Simulation summary

Within r2SCAN on HSE06 geometries, a vacancy of Si next to a vacancy of Si in diamond cubic Si (Fd-3m) (charge -1, spin 1/2, about Cs symmetry, nucleus: Si with 4 Si at 2.36 Å, 9.69 Å from the atom with the most spin) (remark: the ground state is unsure; may not be the lowest state of this charge; may be spin-contaminated; not the lowest state that a search found; the isotropic part lacks core polarization) is found to have an isotropic ²⁹Si hyperfine parameter A_iso of 23.8 MHz and an anisotropic part b of the silicon-29 hyperfine interaction (where A∥ = a + 2b) of 3.79 MHz.
the gas-phase dissociation InMe2(SiH3) → InMe2 + SiH3 was studied in ωB97M-V//ωB97X-D3(BJ) (remark: not checked against measurements), where its dissociation energy at 0 K equals 2.71 eV.
Within rev-vdW-DF2, the reaction Ru(cyclo[CCH2CH2CHCHCH2CH2CH])* → Ru* + cyclo[CCH2CH2CHCHCH2CH2CH]* on Ru(0001) (remark: this method missed its lab check; only an estimate, as no saddle converged) is found to have an ETS − EIS, with the adsorbed reactant as initial state of 1.02 eV.
Within CCSD(T)//ωB97X-D3(BJ), gaseous SiH3(iPr) (name: isopropylsilane) (remark: not checked against measurements) is found to have an IE_v of 10.45 eV and an adiabatic IP of 9.40 eV.